Calculated properties

- LuPtP(10-11) (P-6m2): RPBE ΔE_O (RPBE) -0.79 eV, ΔE_C (RPBE) 2.84 eV, difference in energy of adsorption (C minus O) at the GGA-RPBE level 3.625 eV
- Ag2GaSe3 (Cc): r2SCAN+rVV10 formation energy per atom -0.31 eV atom⁻¹
- Ca7GaIr16O48 (Cm): DFT (r2SCAN) bulk modulus B 102 GPa
- MnFe2Sn3 (Cmmm), interstitial O: DFT (r2SCAN) volume change on inserting one O atom 10.4 Å^3, net cell magnetic moment change ΔM for one added O atom 1.26 Bohr magnetons
- beta-distrontium silicate: DFT (r2SCAN) mass per unit volume 4.54 g/cc, E_compound − E_competing phases -59 meV per atom, cohesive energy of the solid 6.08 eV atom⁻¹; vs measured: Sr2SiO4 (phase not stated): density = 4.506 g/cm³
- Ni4Nb2O9 (Pbcn): r2SCAN+U+rVV10 bulk modulus B 185 GPa
- AgHg2AlS4 (I-42m): r2SCAN+rVV10 net magnetization 0.00 Bohr magnetons per atom
- Nd3IO7(0 1 1) (C2221): DFT (r2SCAN) specific surface energy 0.54 J m⁻²
- Ca3Pd2Zn2P4 (P-3m1): DFT (r2SCAN) mean atomic volume 19.5 Å^3/atom
- Ba5Sb2O2 (Pnma): hybrid DFT (HSE06) calculated lowest direct bandgap 1.62 eV, calculated Eg (with SOC) 1.44 eV, mass per unit volume 5.07 g/cc, E_compound − E_competing phases 18 meV per atom
- Sc4ZrN4 (I4/m): r2SCAN+rVV10 rigidity modulus 128 GPa, Young's modulus 310 GPa
- Li5Ti7O16 (Pnnm): DFT (r2SCAN) mean atomic volume 10.4 Å^3/atom